DFT results

We ran RPBE//rev-vdW-DF2 on the step *Ru(acac)3 + *O → *Ru(CH3C(O)CHC(CH2)O)(acac)2 + *OH on the (0001) facet of ruthenium (acac: acetylacetonate) (remark: an adsorbed state has a lower form, perhaps behind a barrier; the barrier may be too low, as DFT didn't follow the whole path) and found that its barrier height from the separately adsorbed reactants is 1.12 eV.
When the Mg_Si-H_i associate in beta-silicon nitride (charge 0, spin 1/2, about Cs symmetry, nucleus: Si with 4 N at 1.74 Å, 3.3 Å from the atom with the most spin, mean of 2 alike) is calculated with PBEsol on HSE06 geometries, the N↑ − N↓ in the atom's Voronoi cell is 0.001 electrons.
We ran RPBE-D3//r2SCAN+rVV10 on adsorbed N2H4 on clean AlN(10-10) (coverage 1.08 per nm², intact) (remark: not checked against measurements) and found that its binding energy to the surface (negative if bound) is -2.38 eV.
When Si nitride Si-N scission by HF (Si(NH2)3-N(SiH3)2 cluster, aqueous phase) (3 further explicit waters, etchant at 1 mol/L, associative path) is calculated with DLPNO-CCSD(T)/CBS//B3LYP-D4 plus ωB97M-V/SMD solvation (remark: this method missed its lab check; the change with temperature is unreliable; probably overstates the barrier, as another protonated group would leave first; ωB97M-V's Si-N barriers are far below those from measured etch rates), the log₁₀(k_TST/s⁻¹) per bond (80 °C, [etchant] = 1 M) is 1.0.
We ran r2SCAN+rVV10 on a surface O atom (bonded to Si, and to Sn of the adsorbate; 0.4 Å below the adsorbate-free surface's top heavy atom) beside the adsorbed product of the step O-Sn(NMe2)3* + H → O-Sn(NMe2)2(NMeCH2)* + H2 (earlier: Sn(NMe2)4 binds at O-H and loses NMe2 as HNMe2) on (101) face of alpha-cristobalite SiO2 carrying 4.9 hydroxyls per square nanometre as single silanols (coverage 0.61 per nm²) (remark: the product may have lower forms) and found that its bond length d(O-Si) is 1.60 Å and its substrate–adsorbate bond distance d(O–Sn) is 1.95 Å.
We ran ωB97M-V/C-PCM//B3LYP-D4 on Si–Si bond cleavage in the silicon cluster model Si(SiH3)(OH)2-SiH3 by OH⁻ in the presence of N(CH3)4⁺ in aqueous solution (3 further explicit waters, etchant at 1 mol/L, its parts already together, associative path) (remark: this method missed its lab check) and found that its free energy of the pre-reaction complex with respect to the isolated reactants at 25 °C is -35.3 kJ mol⁻¹, its G(TS1) − G(separated reactants) for Si–O formation at 25 °C is 16.7 kJ mol⁻¹, its Gibbs free energy at 25 °C of adduct intermediate Int1 referenced to the infinitely separated reactants is -1.3 kJ mol⁻¹, its ΔG of the second intermediate vs. separated reactants (bond broken, new group bound to the center, 25 °C) is -36.7 kJ mol⁻¹, its Gibbs free energy of TS3 (H transfer) relative to the separated reactants at 25 °C is -36.9 kJ mol⁻¹ and its Gibbs free energy change from the separated reactants to the product complex at 25 °C is -137.4 kJ mol⁻¹.
When the fcc Cu(111)/N/fcc Cu(111) junction with 3 N atoms per nm² (listed from the bottom up, close-packed rows parallel, the two leads aligned) is calculated with PBEsol + Landauer transport (remark: the same calculation in r2SCAN missed its lab check on sharp joins of pure metals; an idealized interface), the RA product is 0.532 fΩ m², the average electron reflection coefficient is 37.2 % and the area-normalized Landauer conductance is 0.6999 ×10¹⁵ S/m².
When a free-standing (111) film of 8 cation layers cut from monoclinic (P21/c) HfO2 (in-plane lattice relaxed, with areas as cut, bare) is calculated with r2SCAN+rVV10 (remark: not checked against measurements), the lower principal in-plane strain from the bulk's lattice (positive if tensile) is -1.42 %, the higher principal in-plane strain from the bulk's lattice (positive if tensile) is 0.06 % and the energy gained by relaxing the in-plane lattice is 7.1 meV per cation.
When the reaction Si2H6(g) + Cl* → SiH3* + SiH3Cl(g) (exchange with a surface group; the two bonds swap partners) at a surface Si atom that is rebonded to a step on Si(001)-(2×1)-Cl surface with SB steps (rebonded) (4.73 nm² cell) is calculated with transition-state theory on HSE06-D3(BJ)//r2SCAN+rVV10 with a ωB97M-V cluster correction (remark: not checked against measurements), the log₁₀ of the rate of crossing the barrier from the gas, per free site, in s⁻¹, at p = 1 Torr and T = 400 °C is -13.4, the log₁₀ of the rate of crossing the barrier from the gas, per free site, in s⁻¹, at p = 1 Torr and T = 600 °C is -9.9, the log₁₀ of the rate of crossing the barrier from the gas, per free site, in s⁻¹, at p = 1 Torr and T = 800 °C is -7.6, the log₁₀ of the rate of crossing the barrier from the gas, per free site, in s⁻¹, at p = 1 Torr and T = 1000 °C is -6.1, the base-10 logarithm of the rate constant (s⁻¹) at 400 °C, with the adsorbed state as the initial state is -5.5 and the base-10 logarithm of the rate constant (s⁻¹) at 600 °C, with the adsorbed state as the initial state is -1.6.
We ran transition-state theory on r2SCAN+rVV10 on the reaction Si-C + H2O → Si-OH + H-C of one molecule with one Si-C bond in hydrogenated amorphous silicon carbonitride (SiCN:H) with 21% H (modelled as Si46N32C26H28) (at one 1.92 Å bond picked for a low transition state, with the attacked Si bonded to 2 N and 2 C, and the leaving C to 1 H and 3 Si at angles of 84°, 111° and 113° to the bond) (remark: not checked against measurements; the glass is a bond-switching model; other bonds change too; this glass's gap and easiest reactions may be those of defects; may be several orders of magnitude too high; the highest of 2 saddles; rough, as the saddle's unstable mode wasn't resolved; a higher saddle may lie on the way; no tunnelling or back reaction) and found that its log₁₀ of the elementary-step rate constant in s⁻¹ once the molecule has reached the bond, at 25 °C is 5.1.
We ran PBEsol on a random distribution of interstitial oxygen in CoSi2 (cobalt disilicide) [No. 225] (2.9 per 100 lattice sites) and found that its rms displacement u_rms of atoms from their lattice sites is 0.10 Å, its largest principal strain against the perfect crystal at equal volume (in any cell, uncertain by up to 2 points) is 0.7 %, its mean coordination number (CN) of an interstitial with Si atoms is 2 and its mean coordination number (CN) of an interstitial with Co atoms is 2.
We ran scalar-relativistic MP2 on an isolated neutral Rh–Tl atom pair (lowest electronic state found, relative to the separate atoms) (remark: not checked against measurements) and found that its interatomic potential at 0.4 Å is 8162.9 eV and its interatomic potential at 1 Å is 298.1 eV.
When the aqueous cleavage of the Sn-O bond of Sn(CH3)(OH)2-OSn(OH)2CH3 (a cluster model of a tin-oxo resist) by H2SO4 (3 further explicit waters, etchant at 1 mol/L, its parts already together, a path on which the metal first binds the new group) is calculated with PBE0-D3(BJ)/SMD//B3LYP-D4 (remark: this method missed its lab check; includes the metal's uptake of water; the metal may hold too few waters; forms with a further bridge, which can be much lower, were left out), the free energy of the pre-reaction complex with respect to the isolated reactants at 25 °C is -53.7 kJ mol⁻¹, the G(TS1) − G(separated reactants) for Sn–O formation at 25 °C is -39.9 kJ mol⁻¹, the ΔG(INT) relative to isolated reactants (bond unbroken, new metal-bound group other than H₂O, T = 25 °C) is -74.1 kJ mol⁻¹, the ΔG‡(TS2) with respect to the separated reactants for Sn–O bond scission at 25 °C is -49.0 kJ mol⁻¹ and the Gibbs free energy change from the separated reactants to the product complex at 25 °C is -55.2 kJ mol⁻¹.
When splitting of (CH3)2NNH2* into N(CH3)2* and NH2* on the (111) face of rhodium with preadsorbed nitrogen at 6.0 × 10¹⁴ cm⁻² (1.01 nm² cell) is calculated with harmonic transition-state theory on r2SCAN+rVV10//rev-vdW-DF2 (remark: the same calculation in rev-vdW-DF2 missed its lab check on clean surfaces' barriers; the layer has a lower arrangement that the search missed; the layer rearranges into a higher form than its reference, and a lower one may exist; any barrier to entering the layer is left out; the slab's lower magnetic state isn't used), the base-10 logarithm of the reaction probability per incident gas molecule at 300 °C, if not blocked by the layer is 0.0.
We ran RPBE-D3//r2SCAN+rVV10 on BF3 adsorbed on 4H-SiC(0001), with one H on each top Si atom (coverage 1.02 per nm², intact) (remark: not checked against measurements) and found that its binding energy to the surface (negative if bound) is -0.14 eV.
We ran r2SCAN + Boltzmann transport on C40 NbSi2(0001) with a flat, clean surface (primitive surface cell) (remark: this method missed its lab check on pure metals) and found that its degree of diffuse electron scattering, 1 - p (0 when purely specular) is 0.139, its Δρ·d per surface, thick-film limit, averaged over current directions is 4.07 μΩ cm nm, its surface-induced resistivity increment times thickness, Δρs·d, per surface (thick film, transport along the lower-resistivity of two orthogonal surface axes) is 3.39 μΩ cm nm, its excess resistivity–thickness product per surface of a thick film for transport along the more resistive of two orthogonal surface directions is 4.75 μΩ cm nm, its diffuse scattering fraction 1 - p before relaxation (0 for specular scattering) is 0.149 and its dρ/d(1/t) per surface in the thick-film limit for specularity parameter p = 0 is 29.39 μΩ cm nm.